alpha-quartz silica (space group P3221), aluminum incorporated on the silicon sublattice next to a potassium interstitial, q = 0, point group C1 | HSE06 at r²SCAN's lattice | mean distance from Al to 3 O neighbours (for the defect's Al) 1.723 Å